Q: What does DD-PBE0 on HSE06 geometries give for Ag on Al's site in α-Al2O3 (R-3c) (charge +1, spin 1/2, about C1 symmetry)?
A: The total spin population on the Ag atoms is 0.34 electrons, the total spin population on the Al atoms is -0.01 electrons and the total spin population on the O atoms is 0.66 electrons.

Q: What does RPBE on rescaled r2SCAN geometries give for a free-standing [110] NW (diameter 0.87 nm) of trimolybdenum silicide (Mo₃Si) (Pm-3n) (modeled as a periodic Mo₂₁Si₇ cell of 28 atoms)?
A: The density of states at the Fermi level is 0.436 states/(eV atom).